Formula & Space group & Case & Method & Remark & Highest zone-center phonon frequency [cm⁻¹] \\
\hline
Ti2SiC & P4/mmm & uniaxial strain ∥ [100]: +1%, transverse dimensions constant & r2SCAN meta-GGA & without LO-TO splitting & 534 \\
IrSnTe & P21/c & -4.5% (001) biaxial strain & r2SCAN meta-GGA & without LO-TO splitting & 247 \\
PdPbF6 & R-3 & - & DFT (PBEsol) & without LO-TO splitting & 546 \\
RbKNa2SeS & Imm2 & - & DFT (PBEsol) & without LO-TO splitting & 226 \\